Crystal & Symmetry & Theory & rms Fermi velocity √⟨v_F²⟩ [×10⁶ m/s] & Electron–phonon coupling-weighted log-average phonon energy ħω_log [meV] & Root-mean-square phonon energy ħω_2 weighted by electron–phonon coupling [meV] & Product λ⟨ω²⟩ of electron-phonon coupling strength and mean-square phonon energy [meV²] & λ-weighted median phonon energy [meV] & ħω_max [meV] \\
\hline
La3MgIn2 & P-3m1 & DFT-r2SCAN & 0.26 & 7.3 & 11 & 52 & 7.7 & 24 \\